First-principles data

According to r²SCAN, Sc2Pd3Au2 (space group #12) has a shortest Sc–Pd distance of 2.75 angstrom and a shortest Pd–Au distance of 2.84 angstrom.
According to r²SCAN+U, BaNiPuO6 (space group #14) has a shortest Ni–O distance of 1.88 angstrom, a shortest Pu–O distance of 1.94 angstrom and a shortest Ba–O distance of 2.64 angstrom.